DFT (r2SCAN) predicts that Sc₃Hf₉Al₂₂Ga₂ (space group No. 1) (small pair separation) has a density of states within about 0.4 eV of the Fermi level of 0.330 states/eV per atom.